crystal	symmetry	system	functional	remark	result
CuPt-ordered InP0.5As0.5	R3m	+0.5% uniaxial strain along [0001]	GFN1-xTB (tight binding)	-	strain energy 0.150 meV atom⁻¹; stress along the uniaxial loading direction (positive for tension) 0.355 GPa
ordered Ba3Si0.5Ge0.5O5	I-42m	+1% biaxial strain in the (110) plane, other dimensions held	GGA-PBEsol	-	strain energy 1.741 meV atom⁻¹; mean in-plane stress (negative in compression) 1.845 GPa
Ta3VO10	Pm	-0.75% biaxial strain in the (100) plane	PET-MAD-S 1.6 (machine-learned potential)	-	strain energy 1.979 meV atom⁻¹; mean in-plane stress (negative in compression) -3.114 GPa
ZrTi3Nb2N6	P4/mmm	+4.5% uniaxial strain along [100], other dimensions held	PET-MAD-S 1.6 (machine-learned potential)	-	strain energy 24.67 meV atom⁻¹; stress along the uniaxial loading direction (positive for tension) 16.06 GPa
MnFeBr4	-	sheet, +4% uniaxial strain in its plane, at right angles to a shortest lattice vector	RPBE	doubtful: it includes the strain energy of another functional's geometry	strain energy -9.193 meV atom⁻¹
Ni3Cu5	Cm	+0.75% biaxial strain in the (001) plane	EAM (force field)	-	strain energy 0.788 meV atom⁻¹; mean in-plane stress (negative in compression) 1.418 GPa
CoAg	R-3m	+2.25% uniaxial strain along [0001], other dimensions held	EAM (force field)	-	strain energy 5.606 meV atom⁻¹; stress along the uniaxial loading direction (positive for tension) 5.467 GPa
Ag3CuNi2Sn2	P-4m2	+1.6% uniaxial strain along [100], other dimensions held	SevenNet-l3i5 (machine-learned potential)	-	strain energy 1.828 meV atom⁻¹; stress along the uniaxial loading direction (positive for tension) 2.210 GPa
ordered Ta0.25Nb0.75P	C2	+2% uniaxial strain along [100]	PET-OMAD-S (machine-learned potential)	-	strain energy 6.327 meV atom⁻¹; stress along the uniaxial loading direction (positive for tension) 6.497 GPa
ordered MoS0.5Se1.5	-	two-dimensional structure, +3% uniaxial strain along a shortest lattice vector, other dimensions held	Stillinger-Weber (force field)	-	strain energy 8.669 meV atom⁻¹; uniaxial membrane stress (negative in compression) 2.929 N/m
gallium(III) nitride	-	-1.5% biaxial strain in the (0001) plane	Tersoff (force field)	-	strain energy 6.886 meV atom⁻¹; mean in-plane stress (negative in compression) -6.575 GPa
Cd5Ga3	Pmmm	+2% biaxial strain in the (010) plane	PET-MAD-S 1.6 (machine-learned potential)	-	strain energy 2.919 meV atom⁻¹; mean in-plane stress (negative in compression) 1.072 GPa
cadmium telluride	-	+2% biaxial strain in the (111) plane	PBEsol+D3	-	strain energy 5.823 meV atom⁻¹; mean in-plane stress (negative in compression) 1.465 GPa
aluminum oxide	R3m	-1.5% uniaxial strain along [11-20]	rigid-ion Morse (force field)	-	strain energy 1.165 meV atom⁻¹; stress along the uniaxial loading direction (positive for tension) -2.955 GPa
ordered In0.6Al0.4As	Cm	+1.5% biaxial strain in the (001) plane, other dimensions held	SevenNet-0 (machine-learned potential)	-	strain energy 4.248 meV atom⁻¹; mean in-plane stress (negative in compression) 1.625 GPa
MgSnAs2	R3m	-3% uniaxial strain along [0001]	GGA-PBEsol	-	strain energy 4.549 meV atom⁻¹; stress along the uniaxial loading direction (positive for tension) -1.736 GPa